First-principles data

trigonal NiCuSn2 in P-3m1, #164, at the lattice parameters of AuCuSn2
functional: PBEsol
phonon-limited in-plane resistivity ρab at room temperature: 10.71 μΩ·cm
ρph(300 K) along c: 22.05 μΩ·cm
EPC constant λ: 0.435
electronic MFP λe (T = 300 K): 8.332 nm

AlB2-type TaB2 in P6/mmm
functional: PBEsol
remark: doubtful
phonon-limited in-plane resistivity ρab at room temperature: 9.542 μΩ·cm
ρph(300 K) along c: 9.371 μΩ·cm
EPC constant λ: 0.869
expt.: resistivity = 14 μΩ cm (298 K, probably sintered sample), resistivity = 37 μΩ cm (hexagonal)

hexagonal VN in P-62m, #189
functional: r2SCAN
phonon-limited in-plane resistivity ρab at room temperature: 17.51 μΩ·cm
ρph(300 K) along c: 28.76 μΩ·cm
EPC constant λ: 0.203
electronic MFP λe (T = 300 K): 11.61 nm
expt.: VN (Fm-3m): electron–phonon coupling constant = 0.54 (by McMillan's formula, Coulomb parameter 0.11); VN (fcc, Fm-3m): resistivity = 85 μΩ cm

alpha-Ta2C, pressure: 9 GPa
functional: PBEsol
phonon-limited in-plane resistivity ρab at room temperature: 14.23 μΩ·cm
ρph(300 K) along c: 11.71 μΩ·cm
EPC constant λ: 0.171
electronic MFP λe (T = 300 K): 19.41 nm
expt.: Ta2C (P-3m1) at ambient pressure: resistivity = 49 μΩ cm (293 K)